crystal & space group & functional & result \\
\hline
ScUSe4 & P2/m & HSE & theoretical least direct gap 1.77 eV \\
Ti3MnCo4 & R-3m & r²SCAN & mean Bader basin volume (Ti) 9.6 Å³; mean Bader basin volume (Mn) 12.1 Å³; mean Bader basin volume (Co) 15.6 Å³ \\
Sc5Ir4Sn & P4/mmm & r²SCAN & states at Fermi level with spin-orbit coupling 0.23 per eV per atom \\
tetragonal Cu2NiBS4 & I-4 & r²SCAN & plasma frequency 0.81 eV; rms Fermi velocity 1.50 ×10⁵ m/s; resistivity times mean free path 125 ×10⁻¹⁶ Ω m²; lowest plasma frequency 0.63 eV; highest plasma frequency 0.89 eV; resistivity times mean free path along best axis 112 ×10⁻¹⁶ Ω m² \\
monoclinic TiNb3Mo & Cm & r²SCAN & states at the Fermi level 1.12 per eV per atom \\
monoclinic KNaZnH4 & P21/m & r2SCAN + spin-orbit coupling & valence spin splitting 0.00 meV; valence spin splitting coefficient α 0.00 eV Å; conduction spin splitting 0.00 meV; conduction spin splitting coefficient α 0.00 eV Å \\
monoclinic PbPtBr6 & C2/c & r2SCAN+rVV10 & hole mass (at 4° from [10−1]) 3.5 m_e; hole mass (along b) 5.5 m_e; hole mass (along [101]) 7.5 m_e \\
trigonal FeTi3S6 & P-31c & HSE & electron effective mass 1.10 m_e \\